compound & symmetry & case & method & result \\
\hline
MoVS$_{3}$Se & P3m1 & -3.6% (0001) biaxial strain, out-of-plane dimension fixed & PBE+D3(BJ) & average nearest-neighbor distance 2.365 angstrom; minimum first-shell coordination distance d$_{min}$ of Mo 2.368 angstrom; largest Mo–ligand distance in the first coordination shell 2.502 angstrom \\
ordered Sn$_{0.25}$Si$_{0.75}$O$_{2}$ & P1 & lattice fixed to that of Si$_{3}$GeO$_{8}$ & r²SCAN & average nearest-neighbor distance 1.642 angstrom; mean distance between the tin site and the 4 closest atoms 1.935 angstrom \\
ordered Hf$_{0.75}$Zr$_{0.25}$S$_{2}$ & C2/m & +3% (100) biaxial strain, out-of-plane dimension fixed & PBE+D3(BJ) & average nearest-neighbor distance 2.561 angstrom; minimum first-shell coordination distance d$_{min}$ of S 2.555 angstrom; largest S–ligand distance in the first coordination shell 2.582 angstrom \\
TiN & P6$_{3}$/mmc & uniaxial ε_[11$\bar{2}$0] = +2%, ε$_{⊥}$ = 0 & PBEsol & average nearest-neighbor distance 2.123 angstrom; minimum first-shell coordination distance d$_{min}$ of N 2.111 angstrom; largest N–ligand distance in the first coordination shell 2.173 angstrom \\
CuZnCl4 & P-4m2 & -2.25% biaxial strain in the (001) plane, other dimensions held & PBE+D3(BJ) & average nearest-neighbor distance 2.254 angstrom; minimum first-shell coordination distance d$_{min}$ of Cu 2.236 angstrom; largest Cu–ligand distance in the first coordination shell 2.236 angstrom \\
TaNbCo4 & F-43m & -2.4% uniaxial strain along [001], other dimensions held & PBE & average nearest-neighbor distance 2.473 angstrom; minimum first-shell coordination distance d$_{min}$ of Ta 2.731 angstrom; largest Ta–ligand distance in the first coordination shell 2.887 angstrom \\
ordered TaAs$_{0.5}$P$_{0.5}$ & Imm2 & [010]–[100] shear strain: +1.5% & PBE & average nearest-neighbor distance 2.551 angstrom; minimum first-shell coordination distance d$_{min}$ of P 2.530 angstrom; largest P–ligand distance in the first coordination shell 2.583 angstrom \\
Bi$_{2}$As$_{2}$SeS$_{3}$Te$_{2}$ & - & nanosheet & PBE & average nearest-neighbor distance 2.668 angstrom; height difference Δz between the highest and lowest atoms 6.907 angstrom; lattice parameter a 4.028 angstrom; b-axis lattice constant 7.021 angstrom; mean distance between the arsenic site and the 3 closest atoms 2.543 angstrom \\
hexagonal K$_{3}$Bi & P6$_{3}$/mmc & lattice fixed to that of K$_{3}$Sb & r²SCAN & average nearest-neighbor distance 3.548 angstrom; mean distance between the bismuth site and the 11 closest atoms 3.759 angstrom \\
ordered Co$_{2}$Si$_{0.75}$Ge$_{0.25}$ & Pm & +1.5% (001) biaxial strain, out-of-plane dimension fixed & PBE & average nearest-neighbor distance 2.340 angstrom; minimum first-shell coordination distance d$_{min}$ of Ge 2.357 angstrom; largest Ge–ligand distance in the first coordination shell 2.658 angstrom \\
Na$_{6}$Cl$_{5}$Br & Cmmm & -1.5% (010) biaxial strain, out-of-plane dimension fixed & PBE & average nearest-neighbor distance 2.817 angstrom; minimum first-shell coordination distance d$_{min}$ of Na 2.788 angstrom; largest Na–ligand distance in the first coordination shell 2.958 angstrom \\
Sn$_{6}$SSe$_{3}$Te$_{2}$ & Cm & lattice fixed to that of Ge$_{6}$SSe$_{3}$Te$_{2}$ & PBEsol & average nearest-neighbor distance 2.824 angstrom; average distance from the Sn site to its first coordination shell 2.850 angstrom \\
LaYAl2O6 & P-3m1 & on the lattice of LaYSc2O6 & PBE & average nearest-neighbor distance 2.057 angstrom; mean distance between the aluminum site and the 5 closest atoms 2.040 angstrom \\
CoNiSi$_{4}$ & R$\bar{3}$m & uniaxial ε_[0001] = +3%, ε$_{⊥}$ = 0 & PBEsol & average nearest-neighbor distance 2.317 angstrom; minimum first-shell coordination distance d$_{min}$ of Ni 2.339 angstrom; largest Ni–ligand distance in the first coordination shell 2.394 angstrom \\
HfZrWC & P$\bar{6}$m2 & uniaxial ε_[0001] = -3%, ε$_{⊥}$ = 0 & r²SCAN & average nearest-neighbor distance 2.398 angstrom; minimum first-shell coordination distance d$_{min}$ of Zr 3.031 angstrom; largest Zr–ligand distance in the first coordination shell 3.164 angstrom \\
Nb$_{3}$NiZn & I4mm & uniaxial ε_[100] = +1.6%, ε$_{⊥}$ = 0 & PBE & average nearest-neighbor distance 2.736 angstrom; minimum first-shell coordination distance d$_{min}$ of Ni 2.678 angstrom; largest Ni–ligand distance in the first coordination shell 3.345 angstrom \\
Fe$_{2}$CoNi & Pmm2 & lattice fixed to that of Fe$_{2}$PdNi & PBEsol & average nearest-neighbor distance 2.502 angstrom; mean distance between the cobalt site and the 12 closest atoms 2.574 angstrom \\
ScGaIn2O6 & R3 & +5.4% shear strain between [11-20] and [0001] & PBEsol & average nearest-neighbor distance 2.023 angstrom; minimum first-shell coordination distance d$_{min}$ of Ga 1.953 angstrom; largest Ga–ligand distance in the first coordination shell 2.162 angstrom \\
L12 PdCu$_{3}$ & - & +2% (111) biaxial strain, out-of-plane dimension fixed & r²SCAN & average nearest-neighbor distance 2.615 angstrom; minimum first-shell coordination distance d$_{min}$ of Cu 2.615 angstrom; largest Cu–ligand distance in the first coordination shell 2.649 angstrom \\
PtPd & I41/amd & +2.4% shear strain between [001] and [110] & PBE & average nearest-neighbor distance 2.762 angstrom; minimum first-shell coordination distance d$_{min}$ of Pt 2.760 angstrom; largest Pt–ligand distance in the first coordination shell 2.812 angstrom \\
K$_{2}$TaBiO$_{6}$ & P4/mmm & lattice fixed to that of K$_{2}$TaNbO$_{6}$ & r²SCAN & average nearest-neighbor distance 2.141 angstrom; mean distance between the bismuth site and the 6 closest atoms 2.018 angstrom \\
Sb2STe2 & R3m & +2.25% biaxial strain in the (0001) plane, other dimensions held & PBE+D3(BJ) & average nearest-neighbor distance 2.928 angstrom; minimum first-shell coordination distance d$_{min}$ of Sb 2.757 angstrom; largest Sb–ligand distance in the first coordination shell 3.211 angstrom \\
MoS$_{2}$ & - & nanosheet & PBEsol & average nearest-neighbor distance 2.392 angstrom; height difference Δz between the highest and lowest atoms 3.119 angstrom; lattice parameter a 3.141 angstrom; mean distance between the sulfur site and the 3 closest atoms 2.392 angstrom \\
cubic perovskite CsCaF3 & Pm-3m & +3% biaxial strain in the (001) plane, other dimensions held & PBE & average nearest-neighbor distance 2.519 angstrom; minimum first-shell coordination distance d$_{min}$ of F 2.292 angstrom; largest F–ligand distance in the first coordination shell 2.360 angstrom \\